Simulation summary

Crystal	System	Theory	Remark	Electric quadrupole coupling constant C_Q of the O-17 nucleus [MHz]
amorphous In-Ga-Zn oxide (In:Ga:Zn = 2:2:1)	O atom (bonded to 2 In and 1 Ga; 3.21 Å from the defect) at interstitial H (charge -1; as H on metal; nearest metals In at 1.7 Å, In at 3.1 Å, In at 3.2 Å, Ga at 3.4 Å and Ga at 3.5 Å)	LAK on r²SCAN geometries	such values missed their lab check; a learned potential made the glass; usually not the lowest form at this charge; includes a lasting rearrangement of the glass	4.64
a-InGaZnO4 at a low density of 5.24 g/cm³	O atom (bonded to 2 In and 1 Ga at 1.85 to 2.14 Å), defect-free, melt-quenched sample 4	r²SCAN with semicore states	such values missed their lab check; a learned potential made the glass; the sign means little, as η is near 1	-3.33
amorphous indium gallium oxide with an atomic In:Ga ratio of 1:5	O atom (bonded to 2 In and 2 Ga; 3.18 Å from the defect) at an O vacancy (charge +2; the missing O was bonded to 3 Ga; nearest metals Ga at 1.7 Å, Ga at 2.1 Å, Ga at 2.2 Å, Ga at 2.4 Å and Ga at 3.2 Å)	LAK on r²SCAN geometries	such values missed their lab check; a learned potential made the glass	1.81
In-Ga-Zn oxide (amorphous, 3:1:1 metal atomic ratio)	O atom (bonded to 2 In and 1 Zn at 1.96 to 2.22 Å), defect-free, melt-quenched sample 4	LAK on r²SCAN geometries	such values missed their lab check; a learned potential made the glass	4.61